{"compound": "monoclinic KMoF4", "space_group": "C2/c", "method": "r2SCAN", "formation energy [eV per atom]": -2.78}
{"compound": "HfRuTe", "space_group": "F-43m", "method": "r2SCAN", "formation energy [eV per atom]": -0.72}
{"compound": "orthorhombic Ca3PbH2", "space_group": "Cmcm", "method": "PBE", "formation energy [eV per atom]": -0.59}
{"compound": "monoclinic LiCo5", "space_group": "C2/m", "method": "r2SCAN", "formation energy [eV per atom]": 0.06}
{"compound": "orthorhombic CsAu5Se3", "space_group": "Pmma", "method": "PBE", "formation energy [eV per atom]": -0.33}
{"compound": "GdScWO6", "space_group": "P321", "method": "r2SCAN+U", "formation energy [eV per atom]": -3.16}
{"compound": "monoclinic GeSi2O6", "space_group": "C2/c", "method": "r2SCAN", "formation energy [eV per atom]": -2.58}
{"compound": "PtSe2Br6", "space_group": "P-1", "method": "rev-vdW-DF2", "formation energy [eV per atom]": -0.17}
{"compound": "rhombohedral Ba2CaPoO6", "space_group": "R-3", "method": "r2SCANh", "formation energy [eV per atom]": -2.38}
{"compound": "Th2Fe17", "space_group": "R-3m", "method": "r2SCAN", "formation energy [eV per atom]": 0.01}
{"compound": "ZrSiTe", "space_group": "P4/nmm", "method": "rev-vdW-DF2", "formation energy [eV per atom]": -0.83}
{"compound": "cubic Rh2Pt6B", "space_group": "Fm-3m", "method": "PBE", "formation energy [eV per atom]": -0.01}